Computed values

Formula & Symmetry & System & Theory & Remark & Result \\
\hline
low-density non-crystalline InGaZnO$_{4}$ (mass density 4.75 g/cm³) & - & O atom (neighbours Ga at 1.86 Å (which has 4 O), Ga at 1.86 Å (4 O), Zn at 2.03 Å (4 O)), undefected host, quenched structure no. 3 & r2SCAN ΔSCF & not checked against measurements; a learned potential made the glass & O 1s binding energy relative to the average for oxygen in the defect-free film 0.20 eV \\
Al2O3 on Ge(001) & - & O atom (bonded to 1 Ge at 1.72 Å and 1 Al at 1.78 Å with an angle of 164°; 1.4 Å into the amorphous Al2O3 from the interface) in a stack & PBEsol ΔSCF on HSE06 geometries & atoms' shifts narrowly missed their lab check; one small model of the interface & core-level shift (CLS) of O 1s from its mean binding energy at interior sites of the amorphous Al$_{2}$O$_{3}$ -0.91 eV; O 1s XPS shift (initial-state part, referenced to the average peak position inside the amorphous Al$_{2}$O$_{3}$ film) 0.19 eV; core-hole screening contribution to the O 1s shift with respect to the average line in the interior of the amorphous Al$_{2}$O$_{3}$ -1.10 eV \\
uncovered (110) face of tungsten & - & O atom (in C2H4O; bonded to H and C, and to W of the surface) of reacted acetic acid (split into C2H4O (on W) and O (on W)), adsorbed at a surface density of 0.88 × 10¹⁴ per cm² & RPBE ΔSCF on r2SCAN+rVV10 geometries & not checked against measurements; other products may be lower & XPS chemical shift of O 1s vs. O bonded to H and C in the free AcOH molecule, corrected by adding the adsorbate-free surface's work function -2.48 eV \\
cubic Sc2O3 & Ia-3 & vacancy of O, charge 0, atom: O with 4 Sc at 2.10 to 2.14 Å, 2.7 Å from the defect & r2SCAN ΔSCF & such values missed their lab check & O 1s core-level binding energy shift from the defect-free crystal -0.01 eV; initial-state contribution to the O 1s core-level shift relative to the perfect crystal 0.08 eV; core-hole screening component of the oxygen 1s XPS chemical shift vs. the defect-free crystal -0.09 eV \\